crystal  space group  functional  remark  ΔEf [eV atom⁻¹]  expt.
Pd5S5O3  Cm  r²SCAN  -  -0.25  -
Ti5WRu4  P4/mmm  WC  doubtful: it includes the strain energy of another functional's geometry  -0.63  -
TaCrW  P-4m2  PBEsol  -  0.02  -
C14H4Te12  P-1  r²SCAN+D3(BJ)  -  0.63  -
Pb2Cd2S3Te  R3m  r²SCAN  -  -0.55  -
PdCu2Te6  P-31m  SevenNet-0 (machine-learned potential)  -  -0.16  -
BaVF6  R-3m  HSE06  -  -3.56  -
AuAl  P21/m  LDA  doubtful: it includes the strain energy of another functional's geometry  -0.45  AuAl (phase not stated): formation enthalpy -77.4 kJ/mol, or -0.401 eV/atom (assumed ordered)